First-principles data

Y3Pt2AuZn3 (space group No. 157), Ni_Pt defect, on 1 of 6 sublattice sites
functional: PBEsol+DMFT
largest lasting moment of a d shell in the paramagnet: 0.043 μB
largest instantaneous moment of a d shell: 0.974 μB

Li2HgSiSe4(100) surface (space group No. 121), 5.7 Å thick film
functional: HSE06
computed band gap: 2.1 eV

ordered AlP0.8Sb0.2 (space group No. 160), Se_P defect (site 1 of 4), on 1 of 12 sublattice sites
functional: LDA
computed gap between filled and empty levels: 0.000 eV

MgPd3Au3(10-11) surface (space group No. 176), 7.6 Å thick film
functional: EAM (force field)
surface energy: 1.2 J/m²

La2CuZnSi2 (space group No. 187), neutral V_Si defect (next to 3 Zn), 24-atom supercell
functional: r2SCAN+SOC
density of states within about 0.4 eV of the Fermi level: 0.679 states/eV per atom

Ti3NbZn8 (space group P3m1)
functional: PBEsol+DMFT
largest lasting moment of a d shell in the paramagnet: 0.834 μB
largest instantaneous moment of a d shell: 1.882 μB

In7P6As (space group P1), neutral As-on-P antisite (site 1 of 6), 28-atom cell
functional: TM
computed widest gap near the Fermi level: 0.683 eV
computed gap between filled and empty levels: 0.683 eV

VMoC (space group No. 156), Re_Mo defect, x_Re = 25%
functional: r2SCAN
density of states within about 0.4 eV of the Fermi level: 0.475 states/eV per atom

Sc5Ni2Sn (space group No. 69), Pd_Ni defect, on 1 of 8 sublattice sites
functional: HSE06
density of states within about 0.4 eV of the Fermi level: 0.688 states/eV per atom

PtPd3Te8(10-10) surface (space group No. 164), 3.5 Å thick film
functional: PBEsol
electron affinity: 4.4 eV

Si6C (space group No. 160), neutral C_Si defect (site 5 of 12), supercell of 42 atoms, under silicon-rich conditions
functional: r2SCAN
formation energy: -1.6 eV

La2Ir5B4 (space group No. 69), Ag_Ir defect (site 2 of 3), on 1 of 15 sublattice sites
functional: HSE06
remark: doubtful: it includes the strain energy of another functional's geometry
substitution energy: 3.5 eV

NbW3Mo2 (space group P4/mmm), Hf substituting for W (next to 8 W), 1 in 12
functional: HSE06
remark: doubtful: it includes the strain energy of another functional's geometry
substitution energy: 0.2 eV

Fr2Na3Br5 (space group No. 12)
functional: r2SCAN
lattice constant a: 16.23 Å
lattice constant b: 4.707 Å
lattice constant c: 11.53 Å

BaAgF6 (space group R-3m), (11-20) surface, 3.8 Å film
functional: r2SCAN
surface energy: 0.2 J/m²

VCo2Si3 (space group No. 160), Ni_Co defect (next to 7 Si and 1 V), on 1 of 8 sublattice sites
functional: r2SCAN
substitution energy: -0.3 eV

HfAuN (space group Pmmn)
functional: PET-OMat-S (machine-learned potential)
remark: doubtful
volume: 16 Å³ per atom

LaTi2Rh2(100) surface (space group No. 139), 4.3 Å thick film
functional: r2SCAN
remark: doubtful
density of states within about 0.2 eV of the Fermi level: 1.333 states/eV per atom

beta-molybdenum diboride, Br_B defect (site 1 of 2), on 1 of 16 sublattice sites
functional: HSE06
substitution energy: 6.3 eV

ordered CuS0.5Te0.5(110) surface (space group No. 122), 5.8 Å thick film
functional: PET-OMAD-S (machine-learned potential)
surface energy: 0.4 J/m²

chalcopyrite silver indium sulfide (space group No. 122)
functional: BEEF-vdW
shear modulus (Hill average): 14.03 GPa
Young's modulus (Hill average): 38.27 GPa
elastic constant C11: 58.14 GPa
elastic constant C12: 41.04 GPa
elastic constant C13: 41.81 GPa
elastic constant C33: 56.92 GPa

hafnium diboride (space group No. 164), Mg_Hf defect, on 1 of 18 sublattice sites
functional: rev-vdW-DF2
remark: doubtful: it includes the strain energy of another functional's geometry
substitution energy: 3.3 eV

CsRbCaCl4 (space group I4mm), (100) surface, 13.3 Å film
functional: GAM
electron affinity: 1.5 eV

CaCo4As2, (100)-cut slab, thickness ≈ 14 Å, indices referred to the ordered cell
functional: HSE06
remark: doubtful
work function: 4.8 eV